Calculated properties

Within HSE06 ΔSCF on r2SCAN geometries, the point defect Li$_\text{i}$ in monoclinic Ga$_{2}$O$_{3}$ (charge +1, atom: Li with 4 O at 1.75 to 2.24 Å and 4 Ga at 2.30 to 2.61 Å, part of the defect) (remark: such values missed their lab check, which had only other elements) is found to have a Li 1s BE shift referenced to the lithium-on-gallium defect with charge -2 of 2.19 eV. Within r2SCAN ΔSCF, the (Li$_\text{i}$–B$_\text{Si}$) defect complex in Si-I (charge 0, atom: Li with 1 B at 2.20 Å and 9 Si at 2.44 to 2.80 Å, part of the defect) (remark: such values missed their lab check, which had only other elements; one k-point can split like atoms by about 0.3 eV) is found to have a Li 1s BE shift referenced to the Li_i defect with charge +1 of -0.64 eV, an initial-state Li 1s binding-energy shift with respect to the Li interstitial with charge +1 of -0.66 eV and a final-state component of the Li 1s CLS (vs. Li_i with q = +1) of 0.02 eV. The (H$_\text{i}$–Li$_\text{Zn}$) defect complex in wurtzite ZnO (No. 186) (charge 0, atom: Li with 4 O at 1.87 to 2.28 Å and 3 Zn at 2.61 Å, part of the defect) was studied in r2SCAN ΔSCF (remark: such values missed their lab check, which had only other elements), where its Li 1s BE shift referenced to the lithium-on-zinc defect with charge -1 equals 0.82 eV, its initial-state term of ΔE$_{B}$(Li 1s) (reference: Li on the Zn site, defect charge -1) equals 1.00 eV and its final-state screening term in ΔE$_{B}$(Li 1s) relative to Li_Zn(q = -1) equals -0.18 eV. Within HSE06 ΔSCF on r2SCAN geometries, the point defect Li$_\text{Hf}$ in m-HfO$_{2}$ (charge -1, atom: Li with 5 O at 1.94 to 2.30 Å, part of the defect) (remark: such values missed their lab check, which had only other elements) is found to have a Li 1s BE shift referenced to the lithium-on-hafnium defect with charge -3 of 0.53 eV. Within PBEsol ΔSCF on r2SCAN geometries, the (Si$_\text{Ga}$–Li$_\text{Zn}$) defect complex in indium gallium zinc oxide InGaZnO$_{4}$ (No. 10) (Ga and Zn ordered in rows, charge 0, atom: Li with 5 O at 1.95 to 2.41 Å, part of the defect) (remark: such values missed their lab check, which had only other elements) is found to have a Li 1s BE shift referenced to the lithium-on-zinc defect with charge -1 of 0.58 eV. Within PBEsol ΔSCF on r2SCAN geometries, the (Li$_\text{i}$–Zr$_\text{Si}$) defect complex in low quartz (SiO$_{2}$) (charge +1, atom: Li with 4 O at 1.97 to 1.99 Å and 1 Si at 2.59 Å, part of the defect) (remark: such values missed their lab check, which had only other elements) is found to have a Li 1s BE shift referenced to the Li_i defect with charge +1 of -0.27 eV. Within PBEsol ΔSCF on r2SCAN geometries, interstitial Li in wurtzite GaN (P63mc) (charge +1, atom: Li with 3 N at 1.95 Å and 6 Ga at 2.32 to 2.40 Å, part of the defect) (remark: such values missed their lab check, which had only other elements) is found to have a Li 1s BE shift referenced to the lithium-on-gallium defect with charge -2 of 3.73 eV.